Calculated properties

r²SCAN predicts that a nearest-neighbor Mg_Si–N_O pair in low quartz (SiO2) (minimum-energy configuration at every charge state) (remark: not checked against measurements) has a trace of the relaxation volume tensor for q = +2, EF at the VBM of 6.2 Å3 and a defect relaxation volume in charge state +2 at EF = E_CBM of 36.0 Å3. DD-r²SCAN predicts that a nearest-neighbor Al_Si–Al_Si pair in sinoite (Si2N2O) (minimum-energy configuration at every charge state) (remark: not checked against measurements) has a trace of the relaxation volume tensor for q = +1, EF at the VBM of 10.8 Å3 and a defect relaxation volume in charge state +1 at EF = E_CBM of 20.9 Å3. r²SCAN predicts that Si on Hf's site next to Y on Hf's site in HfO2 [Pca21] (in its lowest form at each charge) (remark: not checked against measurements) has a trace of the relaxation volume tensor for q = -1, EF at the VBM of 9.7 Å3, a defect relaxation volume in charge state -1 at EF = E_CBM of 7.9 Å3, a change in formation energy per unit tensile biaxial strain in the (001) plane for charge state -1 with the Fermi level at the valence band maximum of -237 meV/% and a formation energy change per unit tensile strain under [100] uniaxial stress, q = -1, EF at the valence band maximum of -94 meV/%. r²SCAN gives interstitial Ag in anatase TiO2 [I41/amd] (in the lowest form on its migration path) (remark: not checked against measurements) a trace of the relaxation volume tensor for q = +1, EF at the VBM of 9.8 Å3 and a defect relaxation volume in charge state +1 at EF = E_CBM of 9.2 Å3. DD-r²SCAN predicts that a nearest-neighbor Be_Al–Ti_Al pair in aluminum nitride (AlN) (minimum-energy configuration at every charge state) (remark: not checked against measurements) has a trace of the relaxation volume tensor for q = +1, EF at the VBM of 1.2 Å3, a defect relaxation volume in charge state +1 at EF = E_CBM of 8.2 Å3, a change in formation energy per unit tensile biaxial strain in the (001) plane for charge state +1 with the Fermi level at the valence band maximum of 79 meV/%, a lowest slope of formation energy vs. tensile strain among defect orientations, uniaxial stress along [100], charge +1, Fermi level at the valence band maximum of 27 meV/% and a formation energy change per unit tensile strain under [100] uniaxial stress, highest value over orientations, q = +1, EF at the valence band maximum of 29 meV/%. DD-r²SCAN predicts that a nearest-neighbor Ga_In–V_In pair in bixbyite In2O3 [Ia-3] (minimum-energy configuration at every charge state) (remark: not checked against measurements) has a defect relaxation volume for q = 0 of -5.9 Å3. HSE predicts that a nearest-neighbor Sn_Ga–V_Ga pair in gallium nitride (GaN) (minimum-energy configuration at every charge state) (remark: not checked against measurements) has a defect relaxation volume for q = 0 of 8.5 Å3, a strain derivative of the formation energy in charge state 0 under tensile biaxial strain in the (001) plane of -180 meV/%, a dE_f/dε for uniaxial stress ∥ [100] (ε > 0 in tension, q = 0, min. over orientations) of -64 meV/% and a maximum ∂E_form/∂ε over orientations, uniaxial tension along [100] with lateral relaxation, charge state 0 of -56 meV/%. DD-r²SCAN gives a nearest-neighbor B_Si–F_O pair in zircon-type HfSiO4 (minimum-energy configuration at every charge state) (remark: the pair may not be bound; not checked against measurements) a trace of the relaxation volume tensor for q = -2, EF at the VBM of 0.5 Å3, a defect relaxation volume in charge state -2 at EF = E_CBM of -7.3 Å3, a change in formation energy per unit tensile biaxial strain in the (001) plane for charge state -2 with the Fermi level at the valence band maximum of 61 meV/%, a lowest slope of formation energy vs. tensile strain among defect orientations, uniaxial stress along [100], charge -2, Fermi level at the valence band maximum of 9 meV/% and a formation energy change per unit tensile strain under [100] uniaxial stress, highest value over orientations, q = -2, EF at the valence band maximum of 49 meV/%. r²SCAN gives interstitial Cr in MgO [Fm-3m] (in the lowest form on its migration path) (remark: not checked against measurements) a trace of the relaxation volume tensor for q = +1, EF at the VBM of 28.3 Å3 and a defect relaxation volume in charge state +1 at EF = E_CBM of 38.1 Å3. r²SCAN gives one Cl atom captured by the W monovacancy in tungsten carbide (WC) [P-6m2] (Cl with 5 W and 5 C neighbors, host C shifted to off-lattice positions) (remark: rough, from a coarse k-mesh) a relaxation volume of 5.7 Å3. HSE gives a nearest-neighbor V_Te–H_i pair in cadmium telluride (CdTe) (minimum-energy configuration at every charge state) (remark: the pair may not be bound; not checked against measurements) a trace of the relaxation volume tensor for q = +3, EF at the VBM of 63.5 Å3, a defect relaxation volume in charge state +3 at EF = E_CBM of 104.9 Å3, a lowest (most negative or least positive) strain derivative of the formation energy among defect orientations, (001) biaxial tension, charge state +3, Fermi level at the valence band maximum of -117 meV/%, an upper bound over defect orientations of the formation energy change per unit tensile biaxial strain in the (001) plane, charge +3, Fermi level at VBM of -98 meV/%, a lowest slope of formation energy vs. tensile strain among defect orientations, uniaxial stress along [110], charge +3, Fermi level at the valence band maximum of -62 meV/% and a formation energy change per unit tensile strain under [110] uniaxial stress, highest value over orientations, q = +3, EF at the valence band maximum of -44 meV/%. HSE predicts that a nearest-neighbor B_C–Be_Si pair in 4H-SiC (minimum-energy configuration at every charge state) (remark: the pair may not be bound; not checked against measurements) has a trace of the relaxation volume tensor for q = -3, EF at the VBM of 4.8 Å3, a defect relaxation volume in charge state -3 at EF = E_CBM of 3.7 Å3, a change in formation energy per unit tensile biaxial strain in the (001) plane for charge state -3 with the Fermi level at the valence band maximum of -33 meV/%, a lowest slope of formation energy vs. tensile strain among defect orientations, uniaxial stress along [100], charge -3, Fermi level at the valence band maximum of -15 meV/% and a formation energy change per unit tensile strain under [100] uniaxial stress, highest value over orientations, q = -3, EF at the valence band maximum of -13 meV/%. DD-r²SCAN gives a nearest-neighbor Cl_O–N_O pair in α-Al2O3 (minimum-energy configuration at every charge state) (remark: not checked against measurements) a trace of the relaxation volume tensor for q = +2, EF at the VBM of 14.2 Å3, a defect relaxation volume in charge state +2 at EF = E_CBM of 30.3 Å3, a change in formation energy per unit tensile biaxial strain in the (001) plane for charge state +2 with the Fermi level at the valence band maximum of -260 meV/%, a lowest slope of formation energy vs. tensile strain among defect orientations, uniaxial stress along [100], charge +2, Fermi level at the valence band maximum of -120 meV/% and a formation energy change per unit tensile strain under [100] uniaxial stress, highest value over orientations, q = +2, EF at the valence band maximum of -58 meV/%. r²SCAN predicts that B_i diffusion in tantalum silicide (TaSi2) [P6_222] (at the highest saddle for in-plane diffusion in (001), B coordinated by 2 Si and 1 Ta, host Si displaced off lattice sites) (remark: rough, from a coarse k-mesh) has a relaxation volume of 9.1 Å3. HSE predicts that Nb_Ga in gallium phosphide (GaP) (minimum-energy configuration at every charge state) (remark: not checked against measurements) has a defect relaxation volume for q = 0 of 7.5 Å3, a strain derivative of the formation energy in charge state 0 under tensile biaxial strain in the (001) plane of -47 meV/% and a dE_f/dε (uniaxial stress ∥ [110], tensile ε > 0, q = 0) of -23 meV/%. DD-r²SCAN gives a nearest-neighbor Bi_Si–Si_i pair in Si (minimum-energy configuration at every charge state) a defect relaxation volume for q = 0 of 27.2 Å3, a (dE_f/dε_∥)_min over orientations, (001) biaxial strain, tension positive, q = 0 of -327 meV/%, an upper bound over defect orientations of the formation energy change per unit tensile biaxial strain in the (001) plane, defect charge 0 of 17 meV/%, a dE_f/dε for uniaxial stress ∥ [110] (ε > 0 in tension, q = 0, min. over orientations) of -197 meV/% and a maximum ∂E_form/∂ε over orientations, uniaxial tension along [110] with lateral relaxation, charge state 0 of 9 meV/%. HSE gives a nearest-neighbor Ge_Y–Ge_Y pair in cubic Y2O3 [Ia-3] (minimum-energy configuration at every charge state) (remark: not checked against measurements) a trace of the relaxation volume tensor for q = +2, EF at the VBM of -19.7 Å3, a defect relaxation volume in charge state +2 at EF = E_CBM of -10.5 Å3, a lowest (most negative or least positive) strain derivative of the formation energy among defect orientations, (001) biaxial tension, charge state +2, Fermi level at the valence band maximum of 102 meV/%, an upper bound over defect orientations of the formation energy change per unit tensile biaxial strain in the (001) plane, charge +2, Fermi level at VBM of 258 meV/%, a lowest slope of formation energy vs. tensile strain among defect orientations, uniaxial stress along [110], charge +2, Fermi level at the valence band maximum of -14 meV/% and a formation energy change per unit tensile strain under [110] uniaxial stress, highest value over orientations, q = +2, EF at the valence band maximum of 117 meV/%. HSE gives a nearest-neighbor Hf_La–V_O pair in A-La2O3 (minimum-energy configuration at every charge state) (remark: not checked against measurements) a trace of the relaxation volume tensor for q = +1, EF at the VBM of -2.6 Å3, a defect relaxation volume in charge state +1 at EF = E_CBM of -1.7 Å3, a change in formation energy per unit tensile biaxial strain in the (001) plane for charge state +1 with the Fermi level at the valence band maximum of 81 meV/%, a lowest slope of formation energy vs. tensile strain among defect orientations, uniaxial stress along [100], charge +1, Fermi level at the valence band maximum of -11 meV/% and a formation energy change per unit tensile strain under [100] uniaxial stress, highest value over orientations, q = +1, EF at the valence band maximum of 54 meV/%. DD-r²SCAN gives Ni_Al in aluminum arsenide (AlAs) (minimum-energy configuration at every charge state) (remark: not checked against measurements) a trace of the relaxation volume tensor for q = -1, EF at the VBM of -2.1 Å3, a defect relaxation volume in charge state -1 at EF = E_CBM of 0.8 Å3, a change in formation energy per unit tensile biaxial strain in the (001) plane for charge state -1 with the Fermi level at the valence band maximum of 11 meV/%, a lowest slope of formation energy vs. tensile strain among defect orientations, uniaxial stress along [110], charge -1, Fermi level at the valence band maximum of -7 meV/% and a formation energy change per unit tensile strain under [110] uniaxial stress, highest value over orientations, q = -1, EF at the valence band maximum of 18 meV/%. DD-r²SCAN predicts that a nearest-neighbor F_O–Ta_Hf pair in ordered Hf0.5Zr0.5O2 [Pc] (ordered alloy, ground-state structure in each charge state) (remark: the pair may not be bound; not checked against measurements) has a trace of the relaxation volume tensor for q = +1, EF at the VBM of -1.0 Å3 and a defect relaxation volume in charge state +1 at EF = E_CBM of 1.2 Å3. r²SCAN gives He_i diffusion in molybdenum nitride (MoN) [Pnma] (He surrounded by 2 N and 2 Mo at the rate-determining saddle point for three-dimensional diffusion) (remark: rough, from a coarse k-mesh) a relaxation volume of 8.5 Å3. r²SCAN gives one C atom captured by the O monovacancy in iridium oxide (IrO2) [P4_2/mnm] (carbon with 3 Ir and 1 O in its coordination shell) (remark: rough, from a coarse k-mesh) a relaxation volume of 1.9 Å3. r²SCAN gives N_i diffusion in tantalum carbide (Ta2C) [P-3m1] (transition state (highest barrier) for 3D diffusion, N surrounded by 6 Ta, host C off its lattice positions) (remark: rough, from a coarse k-mesh) a relaxation volume of 8.4 Å3. RPBE gives a nearest-neighbor Mg_Au–V_Au pair in Au (at the energy minimum of the migration path) (remark: a rival form or path lies close; the same calculation in PBEsol missed its lab check) a relaxation volume of -8.2 Å3. r²SCAN gives Cl_i diffusion in tantalum boride (TaB2) [P6/mmm] (highest saddle point for 3D diffusion, Cl coordinated by 2 B, host B displaced from lattice sites) (remark: the real crystal is probably full of vacancies, unlike this ideal one; rough, from a coarse k-mesh) a relaxation volume of 27.2 Å3. HSEsol gives a nearest-neighbor Na_Cu–H_i pair in cuprite (Cu2O) (minimum-energy configuration at every charge state) (remark: not checked against measurements) a defect relaxation volume for q = 0 of 9.2 Å3. r²SCAN gives a nearest-neighbor As_Ge–Sb_Ge pair in Ge (minimum-energy configuration at every charge state) (remark: the pair may not be bound) a trace of the relaxation volume tensor for q = +2, EF at the VBM of 17.4 Å3, a defect relaxation volume in charge state +2 at EF = E_CBM of 32.3 Å3, a change in formation energy per unit tensile biaxial strain in the (001) plane for charge state +2 with the Fermi level at the valence band maximum of -101 meV/%, a lowest slope of formation energy vs. tensile strain among defect orientations, uniaxial stress along [110], charge +2, Fermi level at the valence band maximum of -51 meV/% and a formation energy change per unit tensile strain under [110] uniaxial stress, highest value over orientations, q = +2, EF at the valence band maximum of -49 meV/%. r²SCAN predicts that P_i diffusion in molybdenum silicide (Mo3Si) [Pm-3n] (highest-energy transition state of 3D migration, P with 5 Mo and 2 Si neighbors, host Mo off-site) (remark: rough, from a coarse k-mesh) has a relaxation volume of 19.5 Å3. DD-r²SCAN gives a vacancy of Be next to a vacancy of Be in wurtzite BeO [P63mc] (in its lowest form at each charge) (remark: not checked against measurements) a defect relaxation volume for q = 0 of 4.9 Å3, a strain derivative of the formation energy in charge state 0 under tensile biaxial strain in the (001) plane of -105 meV/%, a dE_f/dε for uniaxial stress ∥ [100] (ε > 0 in tension, q = 0, min. over orientations) of -78 meV/% and a maximum ∂E_form/∂ε over orientations, uniaxial tension along [100] with lateral relaxation, charge state 0 of 28 meV/%. GGA-PBEsol predicts that a nearest-neighbor Nb_Ta–V_Ta pair in rock-salt TaC [Fm-3m] (at the energy minimum of the migration path) (remark: a rival form or path lies close; not checked against measurements) has a relaxation volume of -2.5 Å3. r²SCAN gives a nearest-neighbor Mg_Sc–N_O pair in bixbyite Sc2O3 (minimum-energy configuration at every charge state) (remark: not checked against measurements) a trace of the relaxation volume tensor for q = +2, EF at the VBM of 5.1 Å3 and a defect relaxation volume in charge state +2 at EF = E_CBM of 7.8 Å3. r²SCAN predicts that O trapped at a vacancy of Nb in Nb2N [P-31m] (O next to 5 Nb and 2 N) (remark: rough, from a coarse k-mesh) has a relaxation volume of -1.9 Å3.